Q: What does r2SCAN meta-GGA give for a bromine-for-arsenic substitution in zinc-blende indium monoarsenide (space group F-43m, no. 216) (in the q = +2 charge state) (remark: the host's gap nearly or wholly closes in this functional)?
A: The isotropic on-site force constant of Br is 2.0 eV/Å².